DFT results

1. Ni(111) with an adatom, added Ni atom (originally bonded to 3 Ni) carrying 2 Cl and 2 N2H4, 1.30 nm² cell: r2SCAN+rVV10 (remark: a state may be metastable) QTAIM charge of the Ni atom 0.75 e, overall QTAIM (Bader) charge of the ligands -1.04 e, outward relaxation of the Ni atom 0.46 Å, shortest Ni–surface bond length 2.45 Å, number of surface atoms still bonded to the Ni atom 1
2. α-cristobalite SiO2(101) with 4.9 single silanols per nm², reaction O-SiHCl2* + N2O → O-SiCl2(OH)* + N2 (oxidant's insertion; following O-H* + SiHCl3 → O-SiHCl2* + HCl; the grafted Si is bonded to one O of the surface), 1.63 nm² cell: r2SCAN+rVV10 (remark: not checked against measurements) reactant adsorption energy (negative if bound) -0.28 eV, reaction energy after byproduct desorption, relative to the separated reactants -3.82 eV, reaction energy from separated reactants to separated products at the most favorable site found -4.22 eV, ΔE (separated reactants → adsorbed products, before desorption) -3.94 eV, energy of desorption of the volatile reaction product 0.12 eV
3. S3SeZn4 in P-43m, aluminum substituting for zinc, an ordered alloy: r2SCAN with HSE06 band edges + a hydrogenic model with r2SCAN's band mass (remark: the host's gap may be too narrow; this method missed its lab check) (+1/0) defect level above the top of the valence band 3.00 eV, (+1/0) defect level below the bottom of the conduction band 0.03 eV
4. indium gallium oxide (amorphous, 1 In per 5 Ga), O atom (bonded to 1 In and 2 Ga; 2.31 Å from the defect) at interstitial H (charge -1; as a hydroxyl; nearest metals Ga at 2.5 Å, In at 2.7 Å, Ga at 2.7 Å, Ga at 2.9 Å and Ga at 2.9 Å): r²SCAN (remark: such values missed their lab check; a learned potential made the glass; metals trap two of the electrons, and in HSE06 such forms are almost never as stable as charge +1) oxygen-17 quadrupolar coupling C_Q 5.33 MHz, asymmetry parameter of the nuclear quadrupole interaction 0.17